First-principles data

| Formula | Space group | Case | Method | Remark | Substitution energy [eV] |
|---|---|---|---|---|---|
| rhombohedral perovskite AlLaO3 | - | lanthanum-site titanium (Ti_La), site fraction 1/8 | r²SCAN+D3(BJ) | doubtful: the run may have ended in a false, metastable or unconverged electronic or spin state | 4.75 |
| Sn2Co | I4/mcm | cobalt-site iridium (Ir_Co), site fraction 1/8 | GGA-PBEsol | - | -0.37 |
| SnAg2MgSe4 | I-42m | silver-site cadmium (Cd_Ag), site fraction 1/10 | r²SCAN | - | -0.34 |
| La5Ca | P4/mmm | calcium-site hafnium (Hf_Ca), site fraction 1/4 | optB88-vdW | doubtful: it includes the strain energy of another functional's geometry | 0.99 |
| Al2NP | P-4m2 | nitrogen-site germanium (Ge_N), site fraction 1/8 | GGA-PBEsol | - | 2.57 |
| MgZnSn2As4 | I-4 | Si substituting for As, 1 in 16 | HSE06 | doubtful: it includes the strain energy of another functional's geometry | 2.04 |
| NbTe4 | C2/c | Ca substituting for Nb, 1 in 6 | LDA | doubtful: it includes the strain energy of another functional's geometry | -0.82 |
| Ge3SiC4 | Pm | Ga substituting for Si, 1 in 4 | LDA | doubtful: it includes the strain energy of another functional's geometry | -0.02 |
| ordered Mg0.5Zn0.5O | I-42d | zinc-site gallium (Ga_Zn), +0.75% biaxial strain in the (001) plane, 1/8 doping | vdW-DF | doubtful: it includes the strain energy of another functional's geometry | 0.83 |
| Al5Rh2 | P6_3/mmc | aluminum-site tin (Sn_Al) (next to 8 Al and 4 Rh), site fraction 1/20 | r²SCAN+D3(BJ)-ATM+SOC | doubtful: it includes the strain energy of another functional's geometry | 1.43 |
| Nb4ZnAlC2 | P-6m2 | Zr substituting for Nb (site 1 of 2), 1 in 16 | SevenNet-0 (machine-learned potential) | - | -0.27 |
| Ga2In4N3As3 | P3m1 | indium-site magnesium (Mg_In) (site 4 of 4), site fraction 1/16 | HSE06 | doubtful: it includes the strain energy of another functional's geometry | -1.16 |
| BiKSeTe | R3m | selenium-site chlorine (Cl_Se), site fraction 1/7 | r²SCAN | doubtful | -0.45 |
| RbAuI4O12 | C2 | Sn substituting for I (site 1 of 2), 1 in 8 | LDA | doubtful: it includes the strain energy of another functional's geometry | -1.73 |
| Ga6InAs7 | Cm | arsenic-site tellurium (Te_As) (site 5 of 7), site fraction 1/21 | r²SCAN | doubtful | 0.90 |
| Nb2CuO6 | P-1 | copper-site silver (Ag_Cu), site fraction 1/4 | GGA-PBEsol | not the ground state | 0.83 |
| enargite (Cu3AsS4) | - | sulfur-site phosphorus (P_S) (site 2 of 3), site fraction 1/16 | LDA | doubtful: it includes the strain energy of another functional's geometry | 0.98 |
| MoIr2Co | Cmcm | Rh substituting for Co, 1 in 8 | LDA | doubtful: it includes the strain energy of another functional's geometry | -0.08 |
| hcp Co | P63/mmc | Re substituting for Co, 1 in 36 | BEEF-vdW | doubtful: it includes the strain energy of another functional's geometry | 0.87 |
| CdHg5Te6 | P1 | Zn substituting for Hg (site 3 of 5), 1 in 10 | WC | doubtful: it includes the strain energy of another functional's geometry | -0.18 |
| ordered ScAs0.25Sb0.75 | Cmmm | antimony-site tin (Sn_Sb) (site 2 of 2), site fraction 1/12 | GGA-PBEsol | - | 1.09 |
| AlGa3La3 | P-1 | lanthanum-site gadolinium (Gd_La) (next to 4 Al and 7 Ga), site fraction 1/12 | r²SCAN | doubtful | -0.19 |
| Bi2Mg2RbCs | P4mm | magnesium-site indium (In_Mg), site fraction 1/8 | r²SCAN | - | 0.98 |
| TiAl3-type InPd3 | I4/mmm | palladium-site rhodium (Rh_Pd) (site 2 of 2), site fraction 1/24 | r²SCAN | - | 0.79 |
| ordered Hg0.6Zn0.4Te | Cm | zinc-site copper (Cu_Zn), site fraction 1/6 | PET-OMat-S (machine-learned potential) | - | 0.81 |
| Fe2Y3Ge7 | P2/m | germanium-site antimony (Sb_Ge) (site 4 of 4), site fraction 1/14 | PET-OMAD-S (machine-learned potential) | - | 0.54 |
| ZrSc3O6 | P2_1/m | oxygen-site nitrogen (N_O) (site 2 of 6), site fraction 1/24 | MACE-MPA-0 (machine-learned potential) | - | 2.95 |
| Ta3WS7Se | Cm | Sb substituting for S (site 2 of 7), 1 in 21 | PET-MAD-S 1.6 (machine-learned potential) | doubtful: it includes the strain energy of another functional's geometry | 2.63 |
| Ni3Pt2 | R-3m | platinum-site cobalt (Co_Pt), site fraction 1/14 | r²SCAN | - | 0.01 |
| V7Ni | Im-3m | Co substituting for Ni, 1 in 4 | HSE06 | - | 0.07 |
| In2AuLa3Mg3 | P31m | indium-site mercury (Hg_In), site fraction 1/12 | HSE06 | - | 0.24 |
| cubic AlPt3 | - | aluminum-site silicon (Si_Al), site fraction 1/8 | mBEEF | doubtful: it includes the strain energy of another functional's geometry | 1.61 |